First-principles data

At the HSE06 level, monoclinic CaSb2O6 (C2/m) (fixed CaV2O6 cell) shows a calculated Eg (direct) of 3.580 eV. At the r2SCAN level, tetragonal scheelite BiVO4 (+2% strain along [001], no Poisson relaxation) shows a mean nearest-neighbor separation of 1.844 Å, a shortest Bi–X distance (X in the first shell) of 2.433 Å and a distance from Bi to its farthest first-shell neighbor of 2.516 Å. At the rev-vdW-DF2 level, In2BP3 (I-4m2) (-1.2% biaxial strain in the (001) plane) shows a volume of 20.5 Å³/atom. At the r2SCAN level, tetragonal ordered Ge0.5Si2Sn0.5C2 (I-4) (+1.5% [001] uniaxial strain) shows a mean ε_trans of -0.389 %. At the PBEsol+SOC level, cubic Hf2MoAu (Fm-3m) shows a formation energy from the elements of -0.32 eV/atom. According to r2SCAN, half-Heusler ZrCoSb has a formation energy from the elements of -0.78 eV/atom. According to LDA, tetragonal Ta2In (I4/mmm) has a volume of 18.4 Å³/atom. At the r²SCAN+rVV10 level, orthorhombic CoPdNi4 (Cmmm) (remark: doubtful: it includes the strain energy of another functional's geometry) shows a formation energy from the elements of 0.04 eV/atom. According to HSE06, hexagonal TiOsP (P-62m) has a calculated electronic band gap of 0.00 eV. As measured, it has a band gap of 0 eV (C22 (Fe2P type), a metal, no gap). At the optB88-vdW level, Y2Pt2Cu (Immm) (remark: doubtful: the average over energy may be far from the value at the Fermi level itself, and can even change the other way) shows a DOS near EF (about ±0.2 eV) of 0.572 states/eV per atom. According to SevenNet-0 (machine-learned potential), trigonal SrSWO6 (P3) has a volume of 15.2 Å³/atom. At the MGGAC level, rhombohedral MgLaNS (R3m) shows a calculated electronic band gap of 2.84 eV. At the rVV10 level, monoclinic Sn2TiTe6 (C2/m) shows a volumetric mass density of 6.100 g/cm³, a mean nearest-neighbor separation of 2.904 Å, a lattice parameter a of 14.73 Å, a b-axis lattice constant of 4.079 Å, a c-axis length of 9.584 Å and a β (conventional cell) of 96.69 °. At the MS-B86bl level, cubic ZrIrZnIn (F-43m) (+2% [110] uniaxial strain) shows a volume of 17.3 Å³/atom. According to HSE06, TiPtCu4 (F-43m) has a νH of 0.347, a longitudinal sound speed in the polycrystalline material of 4.840 km s⁻¹, a vt (polycrystal) of 2.343 km s⁻¹ and a Debye temperature from elastic constants of 334.9 K. According to PET-MAD-S 1.6 (machine-learned potential), chalcopyrite ZnSnAs2 ((001) in-plane biaxial strain of +0.5%) (remark: without LO-TO splitting) has a maximum zone-center phonon frequency (no LO-TO splitting) of 234 cm⁻¹. According to PBEsol, K2YBiSe2S2 (P2/m) has a direction-averaged optical dielectric constant of 6.594 and a mean long-wavelength refractive index of 2.568. At the MS-B86bl level, cubic Ir2Si (Fm-3m) shows a formation energy from the elements of -0.40 eV/atom. At the mBEEF level, tetragonal RbMgBi (P4/nmm) ((110) in-plane biaxial strain of -0.75%) shows an E_strain of 0.632 meV per atom and a ⟨σ∥⟩ (tension positive) of -0.336 GPa. According to SevenNet-0 (machine-learned potential), orthorhombic Hf2VTiN4 (Pmm2) has a lowest optical phonon frequency at Γ (imaginary shown as negative) of 84.26 cm⁻¹. According to PBEsol, tetragonal Lu2RhNi (P4/mmm) has a volume of 17.7 Å³/atom. According to HSE06, tetragonal SrCo2As2 (I4/mmm) (remark: doubtful: it relaxed to a cell whose proportions differ from the given one's by over 8%) has a volume of 17.5 Å³/atom. According to WC, monoclinic ordered CuAlSe1.5Te0.5 (C2) has an effective mass of electrons of 0.11 m_0. At the HSE06 level, rhombohedral ordered Mg0.4Hg0.2Zn0.4S (R3m) (fixed Mg2HgZn2Se5 cell) shows a mean nearest-neighbor separation of 2.520 Å and an average distance from the S site to its 4 nearest neighbors of 2.555 Å. At the r2SCAN level, monoclinic Cs2KInBr3Cl (Pm) shows a volumetric mass density of 3.519 g/cm³, a mean nearest-neighbor separation of 3.297 Å, a lattice parameter a of 8.435 Å, a b-axis lattice constant of 4.846 Å, a c-axis length of 8.503 Å and a β (conventional cell) of 109.4 °. According to RPA@r²SCAN, tetragonal BaO2 (I4/mmm) (remark: doubtful: it includes the strain energy of another functional's geometry) has a formation energy from the elements of -2.17 eV/atom. In the lab, it shows a formation enthalpy of -636.4 kJ/mol (298 K). According to vdW-DF-cx, monoclinic InAl2 (C2/m) has a formation energy from the elements of 0.12 eV/atom. At the evGW@r²SCAN level, triclinic Cu2ZnSnS3Se (P1) (+2% [010] uniaxial strain) shows a calculated Eg (direct) of 0.587 eV. At the TASK level, PtPd3Ge2Si2 (Amm2) (on the lattice of PtNi3Ge2Si2) shows a DOS near EF (about ±0.2 eV) of 0.179 states/eV per atom. At the PBEsol level, cubic ZrPtCoAl (F-43m) (remark: not the ground state; without LO-TO splitting) shows a maximum zone-center phonon frequency (no LO-TO splitting) of 267 cm⁻¹. According to r2SCAN, perovskite KTaO3 (-1.2% [001] uniaxial strain) (remark: doubtful: two programs disagree under PBEsol) has a lowest optical phonon frequency at Γ (imaginary shown as negative) of -76.79 cm⁻¹. According to PBEsol+D3(BJ), Ga2AlN3 (I-4m2) (-2.25% biaxial strain in the (110) plane, other dimensions held) has an E_strain of 15.46 meV per atom and a ⟨σ∥⟩ (tension positive) of -10.54 GPa.